Computed values

[r2SCAN] Cs2Y2W3O13 (Cmcm), no spin: density ρ = 4.93 g/cm^3, E_coh per atom = 6.22 eV atom⁻¹
[r2SCAN+rVV10] SnBrF (Pmn21): volume per atom = 22.6 Å^3/atom